Fe2Co3Au3 [Pmmm], at 16 GPa / PBE / longest distance from Fe to its first shell of neighbours: 2.720 Å / change in volume: -7.498 %
ordered FeSe$_{0.75}$Te$_{0.25}$ [Pmm2], (001) in-plane biaxial strain of +2% / PBEsol / longest distance from Fe to its first shell of neighbours: 2.596 Å / strain normal to the (001) plane: -1.397 %
FePtPdNi [Pmmm], (010) in-plane biaxial strain of +0.75% / PBEsol / longest distance from Fe to its first shell of neighbours: 2.683 Å / strain normal to the (010) plane: -0.862 %
MnFePd3Co3 [P2/m], +4.5% biaxial strain in the (010) plane / PBEsol / longest distance from Fe to its first shell of neighbours: 2.743 Å / strain normal to the (010) plane: -6.029 %
MnP-type FeAs [Pnma], +1.2% biaxial strain in the (010) plane / PBE / longest distance from Fe to its first shell of neighbours: 2.521 Å / strain normal to the (010) plane: -1.039 %
LuFe$_{2}$O$_{4}$ [C2/m], (001) in-plane biaxial strain of -1% / PBE / longest distance from Fe to its first shell of neighbours: 2.240 Å / strain normal to the (001) plane: 1.354 %
Fe$_{3}$Ni$_{4}$ [C2/m], (100) in-plane biaxial strain of -2% / PBE / longest distance from Fe to its first shell of neighbours: 2.594 Å / strain normal to the (100) plane: 1.988 %
FeSe (ferrous selenide) [Cmme], at p = 4 GPa / rev-vdW-DF2 / longest distance from Fe to its first shell of neighbours: 2.555 Å / change in volume: -8.149 %
MnFe$_{7}$ [P2/m], (001) in-plane biaxial strain of +3% / PBE / longest distance from Fe to its first shell of neighbours: 2.525 Å / strain normal to the (001) plane: -2.212 %
Fe$_{2}$Co$_{3}$Ni$_{3}$ [Pmmm], +1.2% [100] uniaxial strain / PBE / longest distance from Fe to its first shell of neighbours: 2.519 Å / mean transverse strain: -0.454 %
Fe$_{3}$CoNi$_{8}$ [P2/m], +2.25% [001] uniaxial strain / PBE / longest distance from Fe to its first shell of neighbours: 2.571 Å / mean transverse strain: -0.704 %
FePt2Ni [Pmmm], -1.2% uniaxial strain along [001] / PBEsol / longest distance from Fe to its first shell of neighbours: 2.677 Å / mean transverse strain: 0.366 %